compound  symmetry  functional  volume per atom [Å³ per atom]
rhombohedral BaY<sub>3</sub>Te<sub>4</sub>  R-3m  r²SCAN+rVV10  32